{"compound": "MgHgZn2Te4", "space_group": "Cm", "method": "PBEsol", "remark": "doubtful: it includes the strain energy of another functional's geometry", "ΔH_f [eV per atom]": -0.50}
{"compound": "IrRu3Si4", "space_group": "Pm, #6", "method": "r2SCAN", "remark": "doubtful: it includes the strain energy of another functional's geometry", "ΔH_f [eV per atom]": -0.62}
{"compound": "La2FeAlO6", "space_group": "P4/mmm", "method": "WC", "remark": "doubtful: it includes the strain energy of another functional's geometry", "ΔH_f [eV per atom]": -2.89}
{"compound": "Sn2S3Se", "space_group": "P3m1, #156", "method": "PET-OMat-S (machine-learned potential)", "remark": "doubtful: it includes the strain energy of another functional's geometry", "ΔH_f [eV per atom]": -0.08}
{"compound": "Ga4AlP2As3", "space_group": "I-4m2, #119", "method": "PET-OMat-S (machine-learned potential)", "ΔH_f [eV per atom]": -0.39}
{"compound": "In5AlAs4P2", "space_group": "Pmm2, #25", "method": "PBEsol", "ΔH_f [eV per atom]": -0.24}
{"compound": "IrPdNi6Si8", "space_group": "Pm, #6", "method": "LAK", "remark": "doubtful: it includes the strain energy of another functional's geometry", "ΔH_f [eV per atom]": -0.35}
{"compound": "MgSnN2 (magnesium tin nitride)", "space_group": "R3m, #160", "method": "LDA", "ΔH_f [eV per atom]": -0.47}
{"compound": "FeCo2Ni4Cu", "space_group": "Pmm2, #25", "method": "MACE-MPA-0 (machine-learned potential)", "ΔH_f [eV per atom]": 0.00}
{"compound": "InSn", "space_group": "C2/m, #12", "method": "MACE-MPA-0 (machine-learned potential)", "remark": "doubtful", "ΔH_f [eV per atom]": 0.02}
{"compound": "Cd2TiSnO6", "space_group": "R3, #146", "method": "MACE-MPA-0 (machine-learned potential)", "ΔH_f [eV per atom]": -1.98}
{"compound": "RuCrCN", "space_group": "P-6m2, #187", "method": "PBEsol", "ΔH_f [eV per atom]": 0.09}
{"compound": "PbSb2O6 (lead metaantimonate)", "space_group": "R-3m, #166", "method": "WC", "remark": "doubtful: it includes the strain energy of another functional's geometry", "ΔH_f [eV per atom]": -1.40}
{"compound": "TlGa2P3", "space_group": "I-4m2, #119", "method": "LDA", "ΔH_f [eV per atom]": -0.17}
{"compound": "DyNi3Au2", "space_group": "P6/mmm, #191", "method": "PBE", "ΔH_f [eV per atom]": -0.35}
{"compound": "W2MoO9", "space_group": "Cmmm, #65", "method": "PBE", "remark": "doubtful: it includes the strain energy of another functional's geometry", "ΔH_f [eV per atom]": -2.11}